Computed values

Sm<sub>5</sub>ZnBi<sub>3</sub> (P6<sub>3</sub>/mcm)
functional: r2SCAN meta-GGA
volume per atom: 28.4 Å3/atom

EuO(OH) (Pmn2<sub>1</sub>)
functional: r2SCAN+rVV10
volume per atom: 11.5 Å3/atom

ordered Cs<sub>0.25</sub>Rb<sub>0.25</sub>Na<sub>0.5</sub>H (P4mm)
functional: r2SCAN meta-GGA
volume per atom: 21.6 Å3/atom

CrMoO(PO<sub>4</sub>) (C2/c)
functional: r2SCAN+rVV10
volume per atom: 11.7 Å3/atom